Relaxed structures from a DFT study of an As vacancy near the interface of Al2O3 on Ga-terminated GaAs(001)

They can include metastable forms and reference structures, such as a clean host or a free molecule. Learned potentials proposed many of the starting structures, and made any amorphous part.

A periodic cell (Al112As95Ga112H4O190, charge -1), relaxed in HSE06:
513
Lattice="11.3358 11.3358 0 -11.3358 11.3358 0 -0.0466 0.1965 31.2178" pbc="T T T"
O 1.704 4.064 0.24
Ga -2.668 8.687 0.152
Ga 8.658 8.69 0.153
Ga -8.766 8.815 0.23
Ga 2.568 8.828 0.224
Ga 8.175 14.07 0.25
O 1.778 15.444 0.218
Ga -11.211 11.241 0.318
Ga 0.132 11.26 0.315
Ga -3.177 14.078 0.263
Ga -5.544 16.828 0.33
Ga 5.808 16.836 0.33
Ga 5.269 11.804 0.449
Ga -6.08 11.805 0.496
Ga 2.883 14.238 0.944
Ga 2.845 2.901 0.981
As -1.523 4.289 1.383
As -1.527 15.628 1.385
As 1.251 7.155 1.462
As -4.266 7.266 1.486
As 7.058 7.262 1.483
As 1.255 18.486 1.474
As 9.882 10.046 1.738
As -7.247 10.055 1.706
As -1.446 10.051 1.734
As 4.101 10.065 1.689
As -10.008 12.662 1.918
As 1.351 12.682 1.899
As -4.383 12.8 1.879
As 6.959 12.79 1.857
As 4.352 4.439 1.956
As 4.374 15.771 1.955
Ga -2.876 5.735 2.921
Ga -2.882 17.077 2.922
Ga -0.126 2.964 2.993
Ga 2.678 5.85 3.037
Ga -5.731 8.605 2.995
Ga 5.603 8.612 3
Ga -0.114 14.302 2.987
Ga 2.692 17.177 3.031
Ga -0.044 8.529 3.055
Ga -0.044 19.866 3.056
Ga -2.897 11.373 3.192
Ga 8.44 11.378 3.193
Ga -8.56 11.345 3.303
Ga 2.789 11.356 3.292
Ga -5.653 14.301 3.336
Ga 5.704 14.293 3.328
As 1.315 4.349 4.447
As -1.491 7.119 4.447
As 1.323 15.692 4.444
As -1.494 18.462 4.444
As -1.503 1.564 4.505
As -7.177 7.232 4.452
As 4.151 7.234 4.456
As -4.352 9.954 4.529
As 6.991 9.961 4.531
As -1.5 12.898 4.492
As -4.202 4.43 4.568
As 1.322 9.926 4.575
As -7.149 12.845 4.616
As 4.203 12.848 4.615
As -4.214 15.771 4.565
As 1.312 21.259 4.586
Ga 2.715 2.945 5.945
Ga -0.078 5.741 5.918
Ga -5.748 5.811 5.89
Ga 5.579 5.809 5.896
Ga -2.907 8.528 5.91
Ga 8.44 8.541 5.916
Ga -0.089 11.436 5.901
Ga 11.243 11.436 5.917
Ga 2.732 14.294 5.935
Ga -0.07 17.093 5.907
Ga -2.869 2.952 5.989
Ga -8.552 8.579 5.976
Ga 2.779 8.581 5.984
Ga -5.73 11.409 5.984
Ga 5.621 11.416 5.995
Ga -2.869 14.29 5.969
As 4.175 4.363 7.313
As -1.499 9.994 7.302
As 9.839 10.005 7.323
As 1.32 12.848 7.333
As -4.304 12.854 7.347
As 4.184 15.722 7.313
As 1.347 18.505 7.349
As 1.315 1.502 7.365
As -1.463 4.349 7.399
As -4.339 7.17 7.371
As 1.34 7.152 7.354
As 6.996 7.179 7.356
As -7.174 10.021 7.393
As 4.184 10.009 7.387
As 7.035 12.865 7.375
As -1.464 15.697 7.368
Ga -2.882 11.423 8.741
Ga -5.756 14.263 8.745
Ga -0.098 2.893 8.821
Ga -2.919 5.746 8.806
Ga 2.77 5.753 8.768
Ga -5.739 8.617 8.791
Ga -0.082 8.598 8.757
Ga 5.614 8.608 8.808
Ga -8.617 11.421 8.822
Ga 2.741 11.437 8.766
Ga 8.44 11.414 8.778
Ga -0.075 14.266 8.777
Ga 5.589 14.304 8.758
Ga -2.912 17.097 8.775
Ga 2.783 17.121 8.765
Ga -0.055 19.954 8.768
As 4.155 12.883 10.136
As 1.356 15.699 10.141
As 1.347 4.33 10.162
As -7.183 7.239 10.204
As -1.501 7.196 10.196
As 4.175 7.174 10.185
As -4.291 10.035 10.17
As 1.333 10.004 10.186
As 7.035 10.028 10.198
As -7.161 12.847 10.179
As -1.483 12.823 10.182
As 9.83 12.798 10.249
As -4.326 15.652 10.174
As 7.009 15.666 10.24
As -1.491 18.546 10.153
As 1.286 21.369 10.282
Ga 5.572 11.476 11.548
Ga -0.044 17.139 11.537
Ga 2.707 2.887 11.585
Ga -0.074 5.739 11.574
Ga 5.606 5.755 11.587
Ga -5.718 5.857 11.589
Ga 2.751 8.579 11.622
Ga 8.49 8.631 11.633
Ga -2.886 8.651 11.63
Ga -5.708 11.438 11.584
Ga -0.042 11.452 11.625
Ga -2.926 14.214 11.602
Ga 2.747 14.294 11.562
Ga 8.369 14.155 11.689
Ga 2.735 19.96 11.7
Ga 11.148 11.381 11.799
As 4.133 4.322 12.933
As 7.037 7.185 12.948
As 4.229 10.007 12.934
As -1.419 15.647 12.893
As 4.124 15.797 12.899
As -1.466 4.287 12.962
As 1.327 7.126 13.026
As -4.339 7.302 13.047
As -7.095 10.075 13.046
As 1.388 12.875 13.023
As 1.328 1.529 13.084
As -1.443 10.042 13.071
As -4.336 12.812 13.08
As 6.884 12.787 13.132
As 1.26 18.523 13.087
As 9.595 10.086 13.271
Ga -2.797 17.1 14.232
Ga -2.866 5.776 14.255
Ga 5.443 14.393 14.333
Ga 2.782 5.699 14.424
Ga 5.954 8.906 14.384
Ga 2.929 11.491 14.361
Ga -5.875 14.248 14.385
Ga -0.005 14.361 14.412
Ga 2.807 17.147 14.428
Ga -0.138 2.913 14.526
Ga 0.007 8.617 14.47
Ga -2.859 11.434 14.528
Ga -8.489 11.503 14.465
Ga -0.12 20.047 14.492
Ga -5.735 8.713 14.589
Ga 7.438 11.042 14.936
As -4.345 15.755 15.517
As -4.374 4.495 15.608
As 4.284 7.222 15.611
As 9.713 12.698 15.738
As -1.46 7.082 15.781
As -9.805 9.991 15.817
As 1.644 9.962 15.751
As -1.413 12.961 15.863
As 4.138 13.014 15.866
As 1.488 15.643 15.898
As -1.494 18.313 15.905
As 4.055 18.645 15.879
As 1.33 4.331 15.964
As -7.243 13.009 16.025
As -4.171 10.049 16.098
Ga 0.27 11.543 16.929
Ga 6.098 11.896 16.914
Ga 8.29 14.28 16.875
Ga 5.555 5.71 16.983
Ga -11.257 11.509 17
Ga -3.027 14.457 16.986
Ga -5.639 5.995 17.068
Ga -5.482 11.814 17.224
Ga 0.145 6.021 17.333
Ga 2.852 8.238 17.27
Ga 0.341 17.285 17.252
Ga -2.948 8.139 17.361
Ga 2.488 13.994 17.494
Ga 2.268 2.711 17.622
Ga 2.693 19.958 17.674
O 1.072 7.652 17.847
O -4.568 7.368 17.92
O -4.217 13.256 17.924
O 6.961 13.314 17.937
H -6.469 15.982 17.949
Ga -2.8 17.769 17.883
O 1.008 18.975 17.926
O 6.69 6.838 18.041
O 5.036 11.12 18.182
O -10.134 12.544 18.204
O 1.36 12.574 18.151
H 5.061 16.45 18.198
O -2.415 15.803 18.262
O -0.229 10.518 18.389
O -0.197 21.609 18.441
O -2.652 3.845 18.455
O 4.148 8.264 18.689
O -6.983 8.42 18.725
O -6.511 11.29 18.697
O -1.673 8.128 18.783
Al 0.15 8.844 18.846
Al -0.2 19.893 18.845
O -0.142 5.138 18.941
O 0.158 16.404 18.899
O 2.709 3.879 19.043
O 2.937 15.081 18.952
O -1.702 18.835 19.063
O -9.001 10.01 19.195
Al 7.521 14.076 19.424
Al -5.332 7.8 19.544
O 1.904 9.845 19.454
Al -10.266 11.253 19.537
Al 1.025 11.407 19.544
Al 5.844 7.433 19.58
Al -3.897 13.626 19.616
Al -1.167 15.352 19.627
Al -1.38 3.959 19.724
Al 5.35 11.724 19.726
Al -7.342 9.783 19.828
Al 3.512 9.357 19.911
O -2.162 13.708 19.994
Al 1.263 4.744 20.126
Al -6.197 12.147 20.147
Al 4.39 14.991 20.066
O -4.827 15.056 20.108
O 6.276 15.224 20.117
Al -7.076 15.391 20.073
Al 1.556 16.048 20.104
O 4.844 5.939 20.228
O 6.966 11.684 20.249
O 0.247 3.166 20.329
O 1.809 6.558 20.34
O -3.765 7.087 20.317
O 8.998 13.682 20.316
O 2.084 17.889 20.304
O -4.474 12.111 20.365
O 4.513 13.227 20.431
O 0.395 14.505 20.362
O -3.923 18.052 20.425
O -6.068 6.375 20.478
Al -2.212 7.828 20.496
O -5.246 9.408 20.494
O -0.102 8.577 20.64
O 6.114 8.958 20.583
O 0.088 19.907 20.631
O 10.84 11.277 20.734
O -0.433 11.39 20.748
O -7.018 13.616 20.707
Al -2.395 18.851 20.716
Al -4.275 5.454 20.805
O 4.237 10.743 20.821
O -2.405 4.937 20.889
O -2.151 16.187 20.938
Al -3.978 16.38 20.909
O -9.526 12.218 20.988
O 1.908 12.248 20.989
Al 3.659 18.168 21.009
Al 3.388 6.508 21.115
O 8.807 9.226 21.082
O -2.543 9.473 21.103
O -7.553 8.581 21.239
Al 7.352 10.274 21.206
Al -3.971 10.542 21.234
O -7.102 11.077 21.218
Al -1.584 12.617 21.244
O 3.254 15.833 21.21
O 3.025 4.626 21.331
O 3.718 8.25 21.279
Al 9.61 12.427 21.281
Al 0.769 18.41 21.409
Al 0.5 7.036 21.466
Al 3.559 12.219 21.543
Al 0.806 2.181 21.634
Al -0.894 9.911 21.596
Al -0.905 21.113 21.575
O 0.21 5.254 21.661
Al 0.974 13.564 21.703
O 0.446 16.652 21.651
Al -8.028 12.582 21.863
O -1.429 7.151 22.091
Al 5.095 9.036 22.212
O 8.575 11.447 22.231
O -2.754 11.738 22.166
O -1.409 18.412 22.162
Al -6.295 9.349 22.282
Al -1.45 5.265 22.402
Al -1.192 16.575 22.448
O -0.664 1.82 22.562
O -4.527 5.306 22.566
O -0.572 13.266 22.563
O -4.568 16.439 22.573
O 2.116 2.697 22.794
O 6.48 10.161 22.845
O -4.832 10.404 22.857
O 2.103 14.195 22.876
O 3.575 17.893 22.863
O 3.532 6.431 22.994
O 1.047 7.646 23.046
Al 3.01 15.83 22.993
O 1.125 19.023 23.039
Al 2.981 4.436 23.09
O 6.058 7.716 23.1
O -5.285 7.942 23.05
O 4.041 12.067 23.239
O 6.662 13.456 23.205
O -2.358 3.853 23.342
Al -5.923 6.232 23.295
O -0.527 9.783 23.303
O -4.638 13.435 23.307
O -0.564 20.988 23.318
Al 5.393 6.057 23.4
O -2.267 15.199 23.373
O -7.366 12.225 23.489
Al 7.182 15.15 23.475
O 3.76 9.332 23.557
Al -4.045 15.093 23.596
O 4.675 15.734 23.552
O -7.567 9.423 23.667
Al 7.673 11.6 23.741
Al -3.643 11.719 23.743
O -6.71 15.626 23.693
Al -0.689 7.582 23.839
Al 2.657 7.87 23.788
Al -0.61 18.933 23.83
Al 2.715 19.25 23.806
Al -1.541 2.433 23.964
O -0.741 5.8 24.042
Al -1.445 13.783 24.013
Al 7.143 8.782 24.117
Al -4.164 8.882 24.104
O -0.576 17.134 24.068
O 1.55 12.034 24.249
Al 5.313 12.905 24.16
O -9.867 12.002 24.264
Al -5.99 12.945 24.311
Al 3.112 10.857 24.352
O -3.029 10.204 24.52
Al 0.428 10.695 24.479
Al -8.257 10.903 24.479
Al 0.374 21.973 24.474
Al 1.498 2.528 24.607
O 2.001 4.38 24.577
O 8.234 10.131 24.597
Al 1.589 13.956 24.616
O 2.113 15.823 24.591
O -2.552 7.82 24.692
O -2.553 19.096 24.723
O 8.744 12.684 24.813
O -0.216 3.041 24.933
O -2.543 12.737 24.85
O -6.06 6.302 25.048
O -9.562 9.703 25.04
O 1.802 9.678 24.973
O -0.136 14.409 24.98
O 5.298 6.215 25.147
O 6.405 11.809 25.142
O -4.883 11.818 25.226
O -4.495 15.532 25.209
O 6.775 15.52 25.152
Al 4.978 15.779 25.332
Al -0.509 4.757 25.394
O 4.587 13.949 25.363
Al -0.417 16.119 25.442
O 2.315 7.155 25.476
O -0.298 8.194 25.546
Al -1.815 9.393 25.495
Al -6.311 15.743 25.506
O 2.369 18.531 25.491
Al -1.845 20.676 25.511
O 6.108 8.905 25.631
O -5.184 8.965 25.639
O -6.609 13.948 25.593
O -0.286 19.501 25.569
O -0.683 10.784 25.834
O 4.003 11.382 25.827
O -0.736 22.088 25.823
O -7.335 11.389 25.949
Al 2.214 5.429 26.017
Al 2.292 16.809 26.052
Al 1.351 8.471 26.2
Al 1.358 19.8 26.235
O -1.974 5.107 26.337
Al -5.49 7.332 26.318
Al 5.643 10.502 26.316
O -1.912 16.454 26.343
O 2.015 2.26 26.367
Al 5.86 7.296 26.375
Al -5.674 10.523 26.389
Al -3.532 12.472 26.426
Al 7.783 12.471 26.383
O 2.03 13.627 26.375
Al -2.395 7.1 26.496
Al 3.7 13.033 26.528
Al -2.366 18.408 26.517
Al -7.642 13.044 26.625
O 3.811 16.18 26.643
Al -3.759 4.55 26.696
O 3.709 4.833 26.676
O 0.591 5.2 26.722
O -4.013 6.495 26.793
Al -3.702 15.892 26.76
O 0.671 16.548 26.773
O -3.983 17.817 26.861
O 7.922 14.097 27.018
O -2.441 8.919 27.084
O -3.414 14.096 27.054
O -2.446 20.219 27.109
O -6.708 7.232 27.581
O 4.601 7.224 27.6
Al -0.787 11.083 27.563
Al 10.527 11.061 27.551
O -4.641 11.482 27.623
O 6.673 11.473 27.559
O 2.08 9.028 27.728
Al 0.851 2.272 27.769
O 4.804 9.842 27.793
O -2.249 12.015 27.803
O 9.06 11.993 27.789
Al 0.867 13.638 27.769
O 6.076 15.843 27.822
O -5.323 15.852 27.783
O 2.091 20.339 27.767
O -6.507 9.833 27.856
O -0.669 3.133 27.974
O -1.405 6.909 27.978
O -10.65 11.868 28.021
O 0.7 11.897 28.034
O -0.663 14.495 28.004
O -1.373 18.234 28.002
Al -0.954 5.161 28.083
O 4.355 12.998 28.14
Al -0.921 16.498 28.104
O -6.999 12.993 28.24
Al 4.47 5.532 28.276
Al 4.539 16.866 28.254
Al -2.329 2.642 28.412
Al -7.585 8.524 28.397
Al 3.731 8.547 28.367
Al -2.32 13.967 28.433
O -0.321 9.697 28.518
O -0.327 21.017 28.512
Al 4.842 11.312 28.719
O -2.747 15.841 28.712
O -2.695 4.492 28.756
Al -1.672 8.544 28.755
Al -6.523 11.297 28.792
Al -1.672 19.864 28.769
Al -9.922 10.336 28.921
Al 1.434 10.359 28.912
O 1.851 2.821 29.11
O 3.003 5.38 29.135
O 1.881 14.185 29.097
O 3.028 16.743 29.058
Al -3.65 11.445 29.223
Al 7.699 11.442 29.182
Al -4.365 4.854 29.297
O -8.328 11.277 29.299
O 3.038 11.299 29.256
Al -4.421 16.176 29.278
Al -8.219 13.036 29.545
Al 3.159 13.06 29.479
O 0.08 5.331 29.567
O 0.099 16.669 29.589
O -5.643 6.021 29.734
O 5.654 6.006 29.733
O -2.915 9.835 29.708
O 8.419 9.831 29.704
Al 1.687 4.557 29.787
Al 1.731 15.926 29.764
O -3.048 13.174 29.882
O 8.288 13.172 29.861
O 3.495 8.505 30.041
O 6.011 11.448 30.037
O -7.812 8.477 30.073
O -5.333 11.441 30.091
H -0.564 0.951 30.397
H -0.574 12.304 30.405
O -1.553 7.717 30.454
O -1.557 19.05 30.469
O 1.188 10.166 30.695
O 1.167 21.465 30.703
O -4.434 15.555 30.915
O 6.922 15.563 30.93
O 3.956 13.313 31.005
Ga -0.484 6.248 31.127
O -7.414 13.297 31.061
Ga -0.475 17.588 31.143
